Simulation summary

formula & system & method & remark & quadrupole coupling C_Q of ¹⁷O [MHz] \\
\hline
melt-quenched amorphous InGaZnO$_{4}$ (quench rate 270 K/ps) & O atom (bonded to 2 In, 1 Ga and 1 Zn at 1.84 to 2.20 Å), defect-free, melt-quenched sample 7 & LAK on r2SCAN geometries & such values missed their lab check; a learned potential made the glass & 2.80 \\